Calculated properties

Q: What does PBEsol on HSE06 geometries give for the S_{As}–Va_{Ga} complex in zinc-blende gallium arsenide in F4̄3m, #216 (charge 0, spin 1, about Cs symmetry, nucleus: As with 3 Ga at 2.44 to 2.47 Å, 3.61 Å from the atom with the most spin) (remark: the ground state is unsure; the isotropic part lacks core polarization; in a test radical the isotropic part was over 25% off the all-electron value)?
A: The isotropic ⁷⁵As hyperfine coupling a is 139 MHz and the axial ⁷⁵As hyperfine coupling b (A∥ = a + 2b) is 22.1 MHz.

Task: estimate the HSE06 result for the As_{N}–Li_{Ga} complex in wurtzite gallium nitride in P6₃mc, #186 (charge -1, spin 1/2, about C3v symmetry, nucleus: As with 3 Ga at 2.30 Å and 1 Li at 2.39 Å, part of the defect and with the most spin) (remark: the isotropic part lacks core polarization; in a test radical the isotropic part was over 25% off the all-electron value).
Answer: isotropic ⁷⁵As hyperfine coupling a 644 MHz and axial ⁷⁵As hyperfine coupling b (A∥ = a + 2b) 185 MHz